DFT results

| Compound | Symmetry | Method | Remark | ΔE (vs. P-3m1 phase) [meV atom⁻¹] |
|---|---|---|---|---|
| Zn2InSb2 | I4/mmm | LDA | doubtful: it includes the strain energy of another functional's geometry | 54.17 |